Calculated properties

Q: What does r2SCAN+rVV10 give for CaZn2As2 in P4/nmm (remark: doubtful)?
A: The DOS within ~0.2 eV of E_F is 0.233 states/eV per atom.